Relaxed structures from a DFT study of GaEt3 adsorbed on Ge(100)-(2×1), with one OH and one H on each dimer, and every OH on the same side of the row

They can include metastable forms and reference structures, such as a clean host or a free molecule. Learned potentials proposed many of the starting structures, and made any amorphous part.

A slab (C6GaGe56H39O4), relaxed in r2SCAN+rVV10 with the first 32 atoms held:
106
Lattice="11.3135 0 0 0 11.3135 0 0 0 32" pbc="T T F"
H 3.679 0.85 5.012
H 9.329 0.845 5
H 4.81 1.982 5.005
H 10.466 1.981 5.005
H 0.845 3.673 5
H 6.507 3.678 5.011
H 1.98 4.81 5.005
H 7.639 4.811 5.005
H 3.673 6.502 5
H 9.335 6.507 5.012
H 4.809 7.638 5.005
H 10.467 7.639 5.005
H 0.85 9.335 5.012
H 6.502 9.33 5
H 1.982 10.467 5.005
H 7.637 10.466 5.005
Ge 2.828 0 5.94
Ge 8.485 0 5.94
Ge 0 2.828 5.94
Ge 5.657 2.828 5.94
Ge 2.828 5.657 5.94
Ge 8.485 5.657 5.94
Ge 0 8.485 5.94
Ge 5.657 8.485 5.94
Ge 1.414 1.414 7.354
Ge 7.071 1.414 7.354
Ge 4.243 4.243 7.354
Ge 9.899 4.243 7.354
Ge 1.414 7.071 7.354
Ge 7.071 7.071 7.354
Ge 4.243 9.899 7.354
Ge 9.899 9.899 7.354
Ge 11.289 0.017 8.763
Ge 8.499 2.794 8.756
Ge 2.811 2.852 8.762
Ge 0.03 5.647 8.759
Ge 5.632 5.676 8.761
Ge 2.834 8.46 8.761
Ge 8.466 8.51 8.762
Ge 5.686 11.304 8.76
Ge 4.261 1.431 10.094
Ge 7.054 4.218 10.082
Ge 9.923 7.096 10.091
Ge 1.396 9.887 10.101
Ge 1.422 4.253 10.249
Ge 4.226 7.065 10.246
Ge 9.885 1.4 10.253
Ge 7.082 9.914 10.251
Ge 8.531 5.609 11.383
Ge 2.867 11.282 11.414
Ge 5.643 2.848 11.513
Ge 11.285 8.518 11.53
Ge 11.31 2.825 11.669
Ge 2.821 5.664 11.736
Ge 5.646 8.497 11.665
Ge 8.479 0.003 11.754
Ge 7.162 6.97 12.84
Ge 1.513 1.334 12.891
Ge 9.839 4.303 12.989
Ge 1.331 7.153 13.04
Ge 4.183 9.967 13.011
Ge 6.982 1.491 13.052
Ge 4.291 4.192 13.098
Ge 9.951 9.865 13.149
Ge 6.27 5.17 14.207
Ge 8.97 7.861 14.203
Ge 5.119 0.512 14.297
Ge 3.312 2.26 14.258
Ge 7.995 3.347 14.279
Ge 10.799 6.14 14.282
Ge 2.336 8.998 14.29
Ge 0.634 10.841 14.258
H 5.447 0.123 15.744
H 8.375 3.042 15.734
H 11.13 5.744 15.724
H 2.713 8.66 15.74
O 6.127 6.034 15.808
O 8.159 8.06 15.838
H 8.053 10.82 15.78
O 0.558 0.357 15.86
O 2.718 2.645 15.9
H 7.435 7.404 15.926
H 2.015 2.016 16.127
H 10.953 9.08 16.259
H 5.998 5.448 16.562
H 0.399 11.057 16.589
H 9.372 0.228 16.694
C 8.313 11.274 16.744
H 7.753 0.901 16.809
H 8.654 5.522 17.067
H 11.305 7.665 17.221
C 10.859 8.663 17.276
Ga 8.912 8.568 17.729
C 8.01 10.326 17.904
H 1.377 9.661 18.02
H 6.93 10.151 17.972
C 8.836 5.646 18.141
H 9.92 5.618 18.277
C 0.322 9.518 18.283
H 11.184 10.509 18.419
H 8.428 4.759 18.638
H 7.146 6.937 18.581
C 8.239 6.953 18.667
H 8.291 10.798 18.852
H 0.312 9.055 19.273
H 8.442 7.048 19.739

A slab (C6GaGe56H39O4), relaxed in r2SCAN+rVV10 with the first 32 atoms held:
106
Lattice="11.3135 0 0 0 11.3135 0 0 0 32" pbc="T T F"
H 3.679 0.85 5.012
H 9.329 0.845 5
H 4.81 1.982 5.005
H 10.466 1.981 5.005
H 0.845 3.673 5
H 6.507 3.678 5.011
H 1.98 4.81 5.005
H 7.639 4.811 5.005
H 3.673 6.502 5
H 9.335 6.507 5.012
H 4.809 7.638 5.005
H 10.467 7.639 5.005
H 0.85 9.335 5.012
H 6.502 9.33 5
H 1.982 10.467 5.005
H 7.637 10.466 5.005
Ge 2.828 0 5.94
Ge 8.485 0 5.94
Ge 0 2.828 5.94
Ge 5.657 2.828 5.94
Ge 2.828 5.657 5.94
Ge 8.485 5.657 5.94
Ge 0 8.485 5.94
Ge 5.657 8.485 5.94
Ge 1.414 1.414 7.354
Ge 7.071 1.414 7.354
Ge 4.243 4.243 7.354
Ge 9.899 4.243 7.354
Ge 1.414 7.071 7.354
Ge 7.071 7.071 7.354
Ge 4.243 9.899 7.354
Ge 9.899 9.899 7.354
Ge 11.293 0.027 8.76
Ge 2.802 2.847 8.761
Ge 8.512 2.819 8.762
Ge 0.013 5.624 8.757
Ge 5.643 5.678 8.762
Ge 2.859 8.473 8.758
Ge 8.461 8.503 8.761
Ge 5.664 11.29 8.761
Ge 4.226 1.406 10.098
Ge 7.09 4.26 10.102
Ge 9.882 7.047 10.085
Ge 1.438 9.924 10.085
Ge 4.254 7.077 10.247
Ge 7.06 9.895 10.245
Ge 9.909 1.429 10.253
Ge 1.395 4.224 10.253
Ge 5.687 2.802 11.421
Ge 0.042 8.448 11.381
Ge 2.806 0.028 11.517
Ge 8.482 5.669 11.522
Ge 8.475 0.014 11.672
Ge 2.827 5.647 11.662
Ge 5.659 8.491 11.728
Ge 11.303 2.827 11.759
Ge 4.326 4.158 12.909
Ge 9.988 9.8 12.858
Ge 7.005 1.486 13.011
Ge 1.357 7.13 12.965
Ge 4.173 9.983 13.025
Ge 1.468 1.365 13.132
Ge 9.815 4.311 13.076
Ge 7.124 7.021 13.094
Ge 9.103 7.99 14.213
Ge 0.512 10.671 14.195
Ge 5.163 0.512 14.291
Ge 3.439 2.341 14.264
Ge 7.925 3.348 14.302
Ge 6.13 5.1 14.255
Ge 10.841 6.18 14.27
Ge 2.333 8.956 14.255
H 10.39 2.296 15.633
H 5.548 0.16 15.735
H 11.264 5.915 15.718
H 2.657 8.578 15.706
H 8.197 2.962 15.759
H 0.631 3.093 15.82
O 8.979 8.831 15.825
O 3.285 3.131 15.874
O 5.568 5.512 15.904
O 11.143 10.856 15.887
H 10.39 10.254 16.038
H 4.877 4.888 16.172
H 2.672 0.3 16.443
C 11.126 2.626 16.379
H 2.905 2.533 16.532
H 8.643 8.273 16.535
H 9.975 4.455 16.815
Ga 0.354 0.96 17.342
C 10.492 3.64 17.334
C 2.269 0.406 17.464
H 8.793 10.889 17.459
H 1.806 9.615 17.79
H 8.602 1.27 17.858
H 2.888 1.172 17.951
H 9.757 3.173 17.994
H 11.247 4.103 17.975
H 3.471 10.027 18.196
C 2.441 10.397 18.215
C 8.935 0.309 18.259
C 10.39 0.364 18.737
H 8.241 0.038 19.061
H 10.697 10.697 19.118
H 2.151 10.504 19.262
H 10.471 1.048 19.59

A slab (C6GaGe56H39O4), relaxed in r2SCAN+rVV10 with the first 32 atoms held:
106
Lattice="11.3135 0 0 0 11.3135 0 0 0 32" pbc="T T F"
H 3.679 0.85 5.012
H 9.329 0.845 5
H 4.81 1.982 5.005
H 10.466 1.981 5.005
H 0.845 3.673 5
H 6.507 3.678 5.011
H 1.98 4.81 5.005
H 7.639 4.811 5.005
H 3.673 6.502 5
H 9.335 6.507 5.012
H 4.809 7.638 5.005
H 10.467 7.639 5.005
H 0.85 9.335 5.012
H 6.502 9.33 5
H 1.982 10.467 5.005
H 7.637 10.466 5.005
Ge 2.828 0 5.94
Ge 8.485 0 5.94
Ge 0 2.828 5.94
Ge 5.657 2.828 5.94
Ge 2.828 5.657 5.94
Ge 8.485 5.657 5.94
Ge 0 8.485 5.94
Ge 5.657 8.485 5.94
Ge 1.414 1.414 7.354
Ge 7.071 1.414 7.354
Ge 4.243 4.243 7.354
Ge 9.899 4.243 7.354
Ge 1.414 7.071 7.354
Ge 7.071 7.071 7.354
Ge 4.243 9.899 7.354
Ge 9.899 9.899 7.354
Ge 11.289 0.019 8.762
Ge 8.499 2.796 8.757
Ge 2.811 2.85 8.762
Ge 0.031 5.643 8.759
Ge 5.632 5.676 8.761
Ge 2.837 8.461 8.759
Ge 8.466 8.51 8.761
Ge 5.682 11.305 8.762
Ge 4.257 1.432 10.101
Ge 7.055 4.22 10.084
Ge 9.922 7.091 10.087
Ge 1.401 9.892 10.096
Ge 4.227 7.064 10.246
Ge 7.079 9.913 10.249
Ge 9.886 1.402 10.252
Ge 1.421 4.247 10.251
Ge 8.528 5.613 11.388
Ge 2.86 11.287 11.425
Ge 5.646 2.847 11.515
Ge 11.295 8.511 11.51
Ge 8.477 0.004 11.746
Ge 11.311 2.821 11.678
Ge 2.824 5.659 11.732
Ge 5.645 8.496 11.666
Ge 1.504 1.328 12.919
Ge 7.158 6.973 12.852
Ge 9.835 4.3 12.989
Ge 1.334 7.151 13.029
Ge 4.178 9.963 13.01
Ge 6.984 1.486 13.054
Ge 4.295 4.194 13.099
Ge 9.96 9.859 13.112
Ge 6.271 5.173 14.22
Ge 8.983 7.875 14.181
Ge 5.115 0.508 14.293
Ge 3.317 2.263 14.262
Ge 7.99 3.344 14.277
Ge 10.799 6.143 14.269
Ge 2.336 8.989 14.289
Ge 0.616 10.817 14.264
H 5.432 0.122 15.744
H 8.369 3.042 15.732
H 11.132 5.765 15.716
H 2.719 8.639 15.734
H 9.111 0.176 15.805
O 6.155 6.027 15.824
O 8.249 8.179 15.835
O 0.464 0.27 15.884
O 2.761 2.675 15.914
H 7.544 7.535 16.034
H 2.072 2.053 16.187
H 11.179 8.604 16.377
H 5.815 5.478 16.539
H 0.029 10.999 16.52
H 7.5 11.283 16.469
C 8.564 11.235 16.721
H 5.915 8.667 17.448
C 10.834 8.738 17.416
Ga 8.947 9.399 17.394
H 8.621 1.962 17.559
C 8.884 0.933 17.827
H 10.273 6.663 17.789
H 0.208 9.471 17.858
H 9.948 0.941 18.078
H 0.66 6.989 18.122
C 10.966 7.416 18.176
C 6.221 9.061 18.424
H 6.072 10.143 18.384
H 8.341 0.698 18.747
C 7.675 8.711 18.749
H 7.798 7.625 18.832
H 10.723 7.55 19.232
H 5.516 8.665 19.162
H 7.943 9.11 19.734

A slab (C6GaGe56H39O4), relaxed in r2SCAN+rVV10 with the first 32 atoms held:
106
Lattice="11.3135 0 0 0 11.3135 0 0 0 32" pbc="T T F"
H 3.679 0.85 5.012
H 9.329 0.845 5
H 4.81 1.982 5.005
H 10.466 1.981 5.005
H 0.845 3.673 5
H 6.507 3.678 5.011
H 1.98 4.81 5.005
H 7.639 4.811 5.005
H 3.673 6.502 5
H 9.335 6.507 5.012
H 4.809 7.638 5.005
H 10.467 7.639 5.005
H 0.85 9.335 5.012
H 6.502 9.33 5
H 1.982 10.467 5.005
H 7.637 10.466 5.005
Ge 2.828 0 5.94
Ge 8.485 0 5.94
Ge 0 2.828 5.94
Ge 5.657 2.828 5.94
Ge 2.828 5.657 5.94
Ge 8.485 5.657 5.94
Ge 0 8.485 5.94
Ge 5.657 8.485 5.94
Ge 1.414 1.414 7.354
Ge 7.071 1.414 7.354
Ge 4.243 4.243 7.354
Ge 9.899 4.243 7.354
Ge 1.414 7.071 7.354
Ge 7.071 7.071 7.354
Ge 4.243 9.899 7.354
Ge 9.899 9.899 7.354
Ge 11.296 0.022 8.762
Ge 2.804 2.847 8.76
Ge 8.515 2.817 8.758
Ge 0.006 5.633 8.761
Ge 5.638 5.683 8.761
Ge 2.856 8.476 8.76
Ge 8.46 8.503 8.763
Ge 5.67 11.28 8.757
Ge 4.225 1.389 10.082
Ge 7.093 4.265 10.089
Ge 9.881 7.06 10.101
Ge 1.431 9.916 10.096
Ge 9.906 1.422 10.249
Ge 1.398 4.235 10.246
Ge 4.252 7.086 10.25
Ge 7.056 9.885 10.254
Ge 5.701 2.781 11.383
Ge 0.036 8.455 11.418
Ge 2.815 0.018 11.514
Ge 8.458 5.685 11.523
Ge 11.308 2.831 11.734
Ge 2.817 5.668 11.664
Ge 8.482 11.309 11.673
Ge 5.648 8.489 11.752
Ge 4.334 4.143 12.841
Ge 9.995 9.818 12.902
Ge 7.007 1.473 12.989
Ge 9.817 4.322 13.034
Ge 1.353 7.138 13.009
Ge 1.462 1.361 13.099
Ge 7.123 7.033 13.137
Ge 4.153 9.976 13.055
Ge 3.438 2.345 14.209
Ge 6.146 5.034 14.201
Ge 5.164 0.52 14.283
Ge 7.97 3.313 14.276
Ge 10.819 6.166 14.284
Ge 9.11 8.004 14.256
Ge 2.291 8.992 14.298
Ge 0.486 10.742 14.264
H 5.547 0.216 15.737
H 8.292 2.924 15.723
H 11.197 5.824 15.732
H 2.617 8.597 15.743
O 3.289 3.218 15.802
O 5.356 5.233 15.844
H 5.332 8.088 15.768
H 4.619 4.591 15.927
O 9.001 8.79 15.874
O 11.216 11.133 15.909
H 10.523 10.501 16.155
H 8.13 6.144 16.407
H 3.138 2.639 16.558
H 8.772 8.143 16.558
C 5.397 8.508 16.78
H 4.791 9.421 16.781
H 6.436 8.819 16.927
H 5.771 2.755 17.081
C 7.948 6.062 17.491
H 8.761 4.048 17.634
H 3.883 7.258 17.695
Ga 5.979 5.806 17.776
C 4.944 7.498 17.834
H 8.169 7.05 17.924
H 9.947 5.295 17.996
C 8.891 5.026 18.101
C 5.867 2.85 18.168
H 6.931 2.76 18.394
H 5.372 1.977 18.61
H 4.203 4.185 18.566
C 5.295 4.174 18.679
H 5.02 7.944 18.832
H 8.695 4.894 19.168
H 5.47 4.261 19.757

A slab (C6GaGe56H39O4), relaxed in r2SCAN+rVV10 with the first 32 atoms held:
106
Lattice="11.3135 0 0 0 11.3135 0 0 0 32" pbc="T T F"
H 3.679 0.85 5.012
H 9.329 0.845 5
H 4.81 1.982 5.005
H 10.466 1.981 5.005
H 0.845 3.673 5
H 6.507 3.678 5.011
H 1.98 4.81 5.005
H 7.639 4.811 5.005
H 3.673 6.502 5
H 9.335 6.507 5.012
H 4.809 7.638 5.005
H 10.467 7.639 5.005
H 0.85 9.335 5.012
H 6.502 9.33 5
H 1.982 10.467 5.005
H 7.637 10.466 5.005
Ge 2.828 0 5.94
Ge 8.485 0 5.94
Ge 0 2.828 5.94
Ge 5.657 2.828 5.94
Ge 2.828 5.657 5.94
Ge 8.485 5.657 5.94
Ge 0 8.485 5.94
Ge 5.657 8.485 5.94
Ge 1.414 1.414 7.354
Ge 7.071 1.414 7.354
Ge 4.243 4.243 7.354
Ge 9.899 4.243 7.354
Ge 1.414 7.071 7.354
Ge 7.071 7.071 7.354
Ge 4.243 9.899 7.354
Ge 9.899 9.899 7.354
Ge 11.29 0.018 8.759
Ge 8.496 2.802 8.76
Ge 2.81 2.852 8.76
Ge 0.027 5.646 8.761
Ge 5.634 5.676 8.76
Ge 2.841 8.456 8.76
Ge 8.465 8.508 8.76
Ge 5.685 11.3 8.759
Ge 4.261 1.43 10.091
Ge 7.059 4.234 10.093
Ge 9.913 7.089 10.094
Ge 1.399 9.884 10.091
Ge 9.889 1.405 10.246
Ge 1.426 4.253 10.249
Ge 4.232 7.06 10.251
Ge 7.074 9.903 10.251
Ge 8.517 5.632 11.419
Ge 2.865 11.278 11.409
Ge 5.638 2.853 11.503
Ge 11.296 8.505 11.508
Ge 0 2.83 11.668
Ge 2.829 5.658 11.74
Ge 5.654 8.477 11.683
Ge 8.484 11.308 11.728
Ge 1.505 1.321 12.888
Ge 7.162 6.981 12.921
Ge 7.002 1.495 13.016
Ge 9.848 4.31 12.991
Ge 1.333 7.152 13.033
Ge 4.169 9.947 13.003
Ge 4.303 4.188 13.107
Ge 9.944 9.838 13.101
Ge 5.122 0.517 14.233
Ge 0.579 10.835 14.235
Ge 3.294 2.261 14.253
Ge 8.008 3.336 14.263
Ge 6.274 5.147 14.255
Ge 10.796 6.158 14.282
Ge 8.979 7.898 14.269
Ge 2.31 9.009 14.29
H 5.535 0.068 15.669
H 8.412 2.99 15.701
H 11.152 5.769 15.724
H 2.686 8.658 15.735
O 0.396 0.331 15.839
H 8.29 0.059 15.916
O 2.679 2.622 15.896
O 6.114 5.871 15.901
O 8.396 8.256 15.926
H 1.951 2.017 16.105
H 7.709 7.615 16.163
H 5.441 3.023 16.345
H 11.023 11.259 16.396
H 5.921 5.19 16.56
C 8.491 0.068 16.993
H 8.86 1.065 17.247
H 9.298 10.658 17.168
H 3.182 0.205 17.254
C 5.733 2.79 17.379
H 4.398 9.268 17.413
H 6.77 3.121 17.496
Ga 5.633 0.811 17.601
H 6.977 9.967 17.578
C 7.255 11 17.8
C 3.895 11.293 18.055
H 3.765 3.211 18.195
H 4.835 4.601 18.275
C 3.987 9.785 18.286
C 4.801 3.508 18.361
H 3.012 9.335 18.497
H 3.494 0.481 18.943
H 7.493 11.015 18.873
H 4.644 9.546 19.126
H 5.057 3.273 19.397

A slab (C6GaGe56H39O4), relaxed in r2SCAN+rVV10 with the first 32 atoms held:
106
Lattice="11.3135 0 0 0 11.3135 0 0 0 32" pbc="T T F"
H 3.679 0.85 5.012
H 9.329 0.845 5
H 4.81 1.982 5.005
H 10.466 1.981 5.005
H 0.845 3.673 5
H 6.507 3.678 5.011
H 1.98 4.81 5.005
H 7.639 4.811 5.005
H 3.673 6.502 5
H 9.335 6.507 5.012
H 4.809 7.638 5.005
H 10.467 7.639 5.005
H 0.85 9.335 5.012
H 6.502 9.33 5
H 1.982 10.467 5.005
H 7.637 10.466 5.005
Ge 2.828 0 5.94
Ge 8.485 0 5.94
Ge 0 2.828 5.94
Ge 5.657 2.828 5.94
Ge 2.828 5.657 5.94
Ge 8.485 5.657 5.94
Ge 0 8.485 5.94
Ge 5.657 8.485 5.94
Ge 1.414 1.414 7.354
Ge 7.071 1.414 7.354
Ge 4.243 4.243 7.354
Ge 9.899 4.243 7.354
Ge 1.414 7.071 7.354
Ge 7.071 7.071 7.354
Ge 4.243 9.899 7.354
Ge 9.899 9.899 7.354
Ge 11.293 0.02 8.761
Ge 8.5 2.815 8.758
Ge 2.807 2.851 8.757
Ge 0.021 5.64 8.764
Ge 5.634 5.68 8.765
Ge 2.852 8.461 8.759
Ge 8.464 8.503 8.759
Ge 5.68 11.287 8.759
Ge 4.247 1.416 10.08
Ge 7.07 4.25 10.099
Ge 9.898 7.075 10.097
Ge 1.413 9.89 10.087
Ge 9.893 1.419 10.239
Ge 1.431 4.256 10.25
Ge 4.239 7.07 10.261
Ge 7.063 9.88 10.251
Ge 2.847 11.298 11.437
Ge 5.65 2.831 11.454
Ge 8.486 5.664 11.473
Ge 0.019 8.466 11.466
Ge -0.001 2.845 11.677
Ge 2.839 5.66 11.737
Ge 5.659 8.466 11.733
Ge 8.477 11.306 11.682
Ge 1.49 1.35 12.943
Ge 6.991 1.474 12.977
Ge 4.359 4.194 13.032
Ge 9.841 4.321 13.002
Ge 1.346 7.134 13.048
Ge 9.967 9.834 12.981
Ge 4.164 9.967 13.02
Ge 7.133 6.964 13.06
Ge 3.355 2.304 14.202
Ge 8.005 3.297 14.232
Ge 9.048 7.947 14.246
Ge 0.543 10.81 14.202
Ge 5.136 0.523 14.265
Ge 6.243 5.06 14.342
Ge 10.803 6.165 14.3
Ge 2.285 9.016 14.264
H 5.512 0.179 15.719
H 8.408 2.861 15.651
H 2.531 4.934 15.687
H 2.585 8.718 15.733
O 2.83 2.866 15.848
H 11.116 5.8 15.758
O 2.728 5.88 15.774
O 0.205 0.13 15.862
O 8.745 8.419 15.972
H 7.971 8.988 16.038
H 2.172 2.263 16.216
H 4.854 8.601 16.209
C 5.87 5.385 16.26
H 5.278 6.302 16.26
H 11.007 10.809 16.377
H 5.232 4.551 16.571
H 7.749 6.342 16.802
H 7.703 4.605 17.128
C 7.109 5.521 17.133
C 4.997 8.596 17.294
Ga 3.214 6.152 17.505
H 5.931 8.068 17.5
H 1.042 3.994 17.56
H 5.137 9.636 17.602
H 2.933 8.596 17.935
C 3.817 7.955 18.027
H 6.829 5.722 18.172
H 3.443 3.801 18.383
C 1.33 4.217 18.59
C 2.802 4.634 18.685
H 0.66 5.005 18.943
H 4.032 7.905 19.099
H 1.122 3.326 19.189
H 3.067 4.883 19.716

A slab (C6GaGe56H39O4), relaxed in r2SCAN+rVV10 with the first 32 atoms held:
106
Lattice="11.3135 0 0 0 11.3135 0 0 0 32" pbc="T T F"
H 3.679 0.85 5.012
H 9.329 0.845 5
H 4.81 1.982 5.005
H 10.466 1.981 5.005
H 0.845 3.673 5
H 6.507 3.678 5.011
H 1.98 4.81 5.005
H 7.639 4.811 5.005
H 3.673 6.502 5
H 9.335 6.507 5.012
H 4.809 7.638 5.005
H 10.467 7.639 5.005
H 0.85 9.335 5.012
H 6.502 9.33 5
H 1.982 10.467 5.005
H 7.637 10.466 5.005
Ge 2.828 0 5.94
Ge 8.485 0 5.94
Ge 0 2.828 5.94
Ge 5.657 2.828 5.94
Ge 2.828 5.657 5.94
Ge 8.485 5.657 5.94
Ge 0 8.485 5.94
Ge 5.657 8.485 5.94
Ge 1.414 1.414 7.354
Ge 7.071 1.414 7.354
Ge 4.243 4.243 7.354
Ge 9.899 4.243 7.354
Ge 1.414 7.071 7.354
Ge 7.071 7.071 7.354
Ge 4.243 9.899 7.354
Ge 9.899 9.899 7.354
Ge 11.287 0.025 8.756
Ge 2.809 2.85 8.761
Ge 8.486 2.816 8.764
Ge 0.029 5.642 8.761
Ge 5.638 5.672 8.765
Ge 2.854 8.446 8.756
Ge 8.464 8.507 8.76
Ge 5.683 11.3 8.758
Ge 4.269 1.439 10.089
Ge 7.05 4.236 10.121
Ge 9.906 7.078 10.089
Ge 1.414 9.888 10.062
Ge 9.884 1.419 10.239
Ge 7.068 9.9 10.248
Ge 1.43 4.255 10.255
Ge 4.238 7.047 10.261
Ge 8.51 5.644 11.448
Ge 2.874 11.276 11.389
Ge 5.599 2.876 11.531
Ge 11.312 8.507 11.459
Ge 8.463 0.022 11.705
Ge 11.3 2.846 11.672
Ge 5.664 8.464 11.691
Ge 2.837 5.641 11.762
Ge 1.503 1.324 12.859
Ge 6.975 1.504 13.014
Ge 9.825 4.305 13.024
Ge 7.137 6.958 12.972
Ge 1.328 7.152 13.001
Ge 9.953 9.857 13.009
Ge 4.178 9.95 12.986
Ge 4.29 4.206 13.199
Ge 3.315 2.194 14.235
Ge 9.002 7.966 14.218
Ge 2.307 9.007 14.247
Ge 0.585 10.813 14.165
Ge 5.145 0.471 14.27
Ge 7.958 3.347 14.285
Ge 10.777 6.195 14.255
Ge 6.233 5.156 14.361
H 2.195 5.549 15.447
H 5.91 8.005 15.537
H 5.497 0.058 15.705
H 8.354 2.946 15.715
O 3.002 5.096 15.713
H 11.147 5.888 15.715
H 2.616 8.708 15.722
O 0.426 0.277 15.806
H 4.372 7.176 15.83
O 2.56 2.29 15.933
O 8.668 8.577 15.883
H 1.806 1.671 16.012
H 11.033 3.455 16.09
C 6.072 5.917 16.176
C 5.399 7.28 16.179
H 8.076 7.994 16.37
H 0.002 11.021 16.457
H 5.572 3 16.592
H 7.096 5.944 16.569
H 5.509 5.212 16.781
Ga 2.627 3.954 17.144
C 11.027 3.341 17.179
H 5.363 7.702 17.189
H 4.841 1.637 17.414
H 11.161 2.275 17.375
H 10.022 3.607 17.523
C 5.255 2.633 17.576
H 0.557 5.246 17.769
C 0.797 4.181 17.855
H 6.163 2.518 18.177
C 4.223 3.549 18.235
H 4.682 4.493 18.547
H 0.815 3.97 18.929
H 3.866 3.085 19.161

A slab (C6GaGe56H39O4), relaxed in r2SCAN+rVV10 with the first 32 atoms held:
106
Lattice="11.3135 0 0 0 11.3135 0 0 0 32" pbc="T T F"
H 3.679 0.85 5.012
H 9.329 0.845 5
H 4.81 1.982 5.005
H 10.466 1.981 5.005
H 0.845 3.673 5
H 6.507 3.678 5.011
H 1.98 4.81 5.005
H 7.639 4.811 5.005
H 3.673 6.502 5
H 9.335 6.507 5.012
H 4.809 7.638 5.005
H 10.467 7.639 5.005
H 0.85 9.335 5.012
H 6.502 9.33 5
H 1.982 10.467 5.005
H 7.637 10.466 5.005
Ge 2.828 0 5.94
Ge 8.485 0 5.94
Ge 0 2.828 5.94
Ge 5.657 2.828 5.94
Ge 2.828 5.657 5.94
Ge 8.485 5.657 5.94
Ge 0 8.485 5.94
Ge 5.657 8.485 5.94
Ge 1.414 1.414 7.354
Ge 7.071 1.414 7.354
Ge 4.243 4.243 7.354
Ge 9.899 4.243 7.354
Ge 1.414 7.071 7.354
Ge 7.071 7.071 7.354
Ge 4.243 9.899 7.354
Ge 9.899 9.899 7.354
Ge 11.295 0.021 8.759
Ge 2.808 2.849 8.76
Ge 8.508 2.814 8.762
Ge 0.02 5.632 8.759
Ge 5.638 5.68 8.763
Ge 2.855 8.464 8.762
Ge 8.459 8.505 8.758
Ge 5.668 11.291 8.758
Ge 4.232 1.405 10.094
Ge 7.07 4.247 10.098
Ge 9.892 7.066 10.084
Ge 1.421 9.9 10.088
Ge 9.908 1.422 10.247
Ge 7.054 9.889 10.243
Ge 1.43 4.255 10.25
Ge 4.246 7.068 10.261
Ge 5.649 2.825 11.446
Ge 0.022 8.457 11.43
Ge 8.48 5.668 11.479
Ge 2.82 11.311 11.479
Ge 0.026 2.833 11.702
Ge 2.84 5.661 11.727
Ge 5.644 8.488 11.733
Ge 8.475 11.308 11.667
Ge 9.974 9.822 12.921
Ge 1.502 1.363 13.037
Ge 6.992 1.467 12.972
Ge 4.294 4.133 13.016
Ge 9.857 4.325 12.995
Ge 1.367 7.162 13.021
Ge 4.152 9.975 13.041
Ge 7.137 7.012 13.064
Ge 8.025 3.291 14.224
Ge 6.231 5.023 14.193
Ge 9.076 7.967 14.242
Ge 0.49 10.788 14.212
Ge 5.143 0.53 14.268
Ge 3.367 2.293 14.334
Ge 10.826 6.178 14.27
Ge 2.271 9.03 14.291
O 3.403 6.193 15.179
H 2.694 5.579 15.396
H 5.584 0.154 15.693
H 8.341 2.959 15.696
H 11.179 5.813 15.725
H 5.54 8.601 15.667
H 2.549 8.739 15.769
O 11.244 11.235 15.867
O 5.868 5.242 16.023
O 8.836 8.496 15.956
H 2.027 3.424 16.14
H 7.927 8.785 16.101
C 2.933 2.81 16.192
H 10.606 10.581 16.181
H 3.752 3.456 16.517
H 6.68 5.193 16.542
Ga 4.4 6.542 16.703
C 5.447 8.22 16.693
H 1.907 0.992 16.817
H 6.451 7.909 17.012
C 2.739 1.626 17.129
H 3.639 1.01 17.179
H 3.947 9.676 17.322
C 4.923 9.301 17.64
H 5.593 10.164 17.704
H 2.523 1.974 18.143
H 2.847 5.09 18.124
H 5.112 4.007 18.445
C 3.729 5.696 18.355
H 4.801 8.912 18.654
H 3.381 6.49 19.024
C 4.782 4.843 19.068
H 5.673 5.427 19.319
H 4.407 4.419 20.003

The free adsorbate (C6GaH15), relaxed in r2SCAN+rVV10:
22
C6GaH15
Ga -0.476 -0.085 -0.082
C 2.33 0.391 0.298
C 1.357 -0.037 -0.812
H 3.363 0.431 -0.056
H 2.089 1.383 0.689
H 2.31 -0.301 1.144
H 1.641 -1.02 -1.194
H 1.419 0.663 -1.649
C -0.991 2.717 -0.889
C -1.572 1.554 -0.085
H -0.878 2.458 -1.944
H -1.619 3.611 -0.841
H 0.001 2.999 -0.527
H -1.719 1.847 0.962
H -2.574 1.296 -0.445
C -0.215 -2.943 0.637
C -1.133 -1.73 0.783
H -0.074 -3.216 -0.411
H 0.779 -2.746 1.047
H -0.607 -3.826 1.15
H -1.299 -1.498 1.841
H -2.131 -1.949 0.386
